Within r2SCAN+rVV10, TaTe2 in Fmm2 is found to have a formation energy per atom of -0.40 eV atom⁻¹.
Gd3OSF5 in Pm, no. 6 was studied in r2SCAN meta-GGA, where its formation energy per atom equals -4.00 eV atom⁻¹.
Within r2SCAN meta-GGA, Mn2FeZnC in P4/mmm is found to have a formation energy per atom of -0.04 eV atom⁻¹.
Within r2SCAN+U, NiCeNaF6 in P-31c, no. 163 is found to have a formation energy per atom of -3.32 eV atom⁻¹.
Within r2SCAN meta-GGA, PtLaAs in I41md, no. 109 is found to have a formation energy per atom of -1.45 eV atom⁻¹.
Within r2SCAN meta-GGA, MoSr2BaN4 in Pmn21, no. 31 is found to have a formation energy per atom of -1.05 eV atom⁻¹.
KCeSeS in R3m was studied in r2SCAN+rVV10, where its formation energy per atom equals -2.04 eV atom⁻¹.
K2NaGaBr4 in P2/m was studied in r2SCAN+rVV10, where its formation energy per atom equals -1.54 eV atom⁻¹.